Simulation summary

compound; space group; system; theory; result
Hg₂Cd₃S₅; R3m; -1% strain applied along the [0001] axis; SevenNet-l3i5+D3(BJ) (machine-learned potential); "E_strain 0.411 meV per atom; uniaxial stress (tension positive) -0.501 GPa"
ThSe₂Cl₂; C2/m; +1.5% equibiaxial strain in (001); r2SCAN+D3(BJ); "E_strain 2.727 meV per atom; average of the two in-plane principal stresses (tension taken as positive) 0.971 GPa"